Simulation summary

cubic FeBaO₃ was studied in LDA, where its density of states N(E) averaged over approximately EF ± 0.2 eV equals 0.252 states/eV per atom, its spin polarization near EF equals -24.98 % and its maximum local spin moment equals 2.747 Bohr magnetons.